Calculated properties

antipolar Pbca HfO2 (100) slab in vacuum (4 cation layers), orientation given in the axes of a 10.0 × 5.2 × 5.0 Å cell, both faces clean | HSE06 on r2SCAN+rVV10 geometries (remark: not checked against measurements) | total energy of the corresponding bulk phase relative to the bulk m-phase (P21/c) 57.8 meV per cation
slab model of the orthorhombic Pca21 ZrO2 (011) surface (free-standing, 8 cation layers), 1 × (2 Cl in place of one O) on each side of the 38 Å² cell, polar c-axis, sides named by the as-cut polarization direction | LDA on r2SCAN+rVV10 geometries (remark: not checked against measurements) | total energy of the corresponding bulk phase relative to the bulk m-phase (P21/c) 40.1 meV per cation
slab model of the orthorhombic Pca21 Hf0.5Zr0.5O2 (111) surface (free-standing, 5 cation layers), polar axis: c, cation order: alternating Hf/Zr planes, cell: 1×2 (91 Å²), adsorbates per cell: 1 OH⁻ (positive face) and 1 H⁺ (negative face) | one-shot HSE06 on r2SCAN+rVV10 orbitals and geometries (remark: not checked against measurements) | total energy of the corresponding bulk phase relative to the bulk m-phase (P21/c) 66.1 meV per cation